r2SCAN+rVV10 gives single Pb adatom on suspended monolayer 1H (trigonal prismatic) MoS$_2$ with one Mo site occupied by Re (at the transition state for passing through) a shortest Pb-Mo distance of 2.85 Å and a deformation energy of the sheet of 7.98 eV.